Computed values

| Crystal | Symmetry | Theory | Arsenic electric field gradient (Vzz) [×10²¹ V/m²] | Arsenic electric field gradient (EFG) asymmetry parameter | Absolute value of eQV_zz/h at the arsenic nucleus [MHz] | Highest NQR transition frequency for As [MHz] |
|---|---|---|---|---|---|---|
| Au2SbAs | R-3m | r²SCAN | 1.03 | 0.01 | 7.77 | 3.88 |